monoclinic BiSb3S3Te3 (Pm, No. 6) / mTASK / computed E_g 0.66 eV
CrIr5 (P4/mmm) / HSE06 hybrid DFT / computed E_g 0.00 eV